First-principles data

O-precovered Ru(0001) (0.25 ML, hcp sites, 2×2), surface Ru atom (bonded to O and 9 Ru, and to N of the adsorbate; 0.9 Å below the adsorbate-free surface's top heavy atom) beside intact adsorbed HfCp(NMe2)3, adsorbate coverage of 0.99 per nm² | PBEsol ΔSCF on r2SCAN+rVV10 geometries (remark: its lab check passed, but had no case like this) | Ru 3d5/2 XPS peak position on a Fermi-referenced binding-energy scale calibrated with one measured line 280.14 eV | XPS chemical shift of Ru 3d5/2 from the substrate component 0.15 eV